Simulation summary

tetragonal zirconia, Li at an interstitial site, dopant-favourable growth limit, μ_Li − μ_Li(elemental) = -0.64 eV by r2SCAN with HSE06 band edges + a polaron self-interaction correction (remark: a lower state may be missing; not checked against measurements) -> E_form at the VBM (q = 0) 2.31 eV
ordered In0.125Al0.875N [Cm, monoclinic], As at an interstitial site, atomically ordered alloy, each species in equilibrium with its pure elemental phase by HSE06 (remark: a lower state may be missing; the guest may have taken a host atom's site; an unsure finite-size correction; not checked against measurements) -> E_form at the VBM (q = +5) -0.66 eV
carbon [Fd-3m, cubic], substitutional Ni, optimal growth conditions for doping, Ni at 0 eV and C at 0.12 eV on a chemical-potential scale where the pure elements are 0 by r2SCAN with HSE06 band edges (remark: not checked against measurements) -> E_form at the VBM (q = +1) 6.09 eV, E_form at the VBM (q = 0) 7.87 eV, E_form at the VBM (q = -1) 10.59 eV, E_form at the VBM (q = -2) 15.45 eV, defect formation enthalpy with the Fermi energy at midgap 7.87 eV
2H-molybdenum diselenide [P6_3/mmc, hexagonal], Zn substituting for Mo, optimal growth conditions for doping, Zn at -1.66 eV and Mo at -2.27 eV on a chemical-potential scale where the pure elements are 0 by r2SCAN+rVV10 with HSE06 band edges (remark: not checked against measurements) -> E_form at the VBM (q = +2) 4.40 eV, E_form at the VBM (q = +1) 3.86 eV, E_form at the VBM (q = 0) 3.99 eV, E_form at the VBM (q = -1) 4.15 eV, E_form at the VBM (q = -2) 5.21 eV, defect formation enthalpy with the Fermi energy at midgap 3.46 eV
cubic yttrium oxide, Sn substituting for Y, 8a site, 6 O neighbors at an average distance of 2.28 Å, Δμ_Sn = 0 eV and Δμ_Y = 0 eV relative to the elemental phases by r2SCAN with HSE06 band edges (remark: not checked against measurements) -> E_form at the VBM (q = +1) 2.51 eV, E_form at the VBM (q = 0) 6.92 eV, E_form at the VBM (q = -1) 10.54 eV, E_form at the VBM (q = -2) 15.89 eV, E_form at the VBM (q = -3) 21.35 eV, defect formation enthalpy with the Fermi energy at midgap 5.34 eV
cubic scandium oxide, Cr at an interstitial site, dopant-favourable growth limit, μ_Cr − μ_Cr(elemental) = 0 eV by r2SCAN with HSE06 band edges (remark: a lower state may be missing; not checked against measurements) -> E_form at the VBM (q = +2) -3.71 eV, E_form at the VBM (q = +1) -0.29 eV, E_form at the VBM (q = 0) 4.37 eV
rhombohedral antimony telluride [R-3m, rhombohedral], Cl substituting for Te, substitutional 3a site bonded to 6 Sb, mean bond length at the site 3.17 Å, chemical-potential limit that minimises the formation energy, μ_Cl − μ_Cl(elemental) = -1.46 eV, μ_Te − μ_Te(elemental) = -0.22 eV by r2SCAN+rVV10 with HSE06 band edges + a hydrogenic model with r2SCAN's band mass (remark: an unsure finite-size correction; not checked against measurements) -> E_form at the VBM (q = 0) 0.62 eV
alpha-silicon nitride [P31c, trigonal], Br substituting for N, 6c site, 3 Si neighbors, mean distance 1.73 Å, chemical potentials giving the lowest formation energy: Δμ(Br) = -1.15 eV, Δμ(N) = -2.23 eV (elemental references) by r2SCAN with HSE06 band edges (remark: not converged with the cell's size; not checked against measurements) -> E_form at the VBM (q = +2) 0.76 eV, E_form at the VBM (q = +1) 4.31 eV, E_form at the VBM (q = 0) 6.79 eV, E_form at the VBM (q = -1) 10.42 eV, E_form at the VBM (q = -2) 14.41 eV, defect formation enthalpy with the Fermi energy at midgap 6.79 eV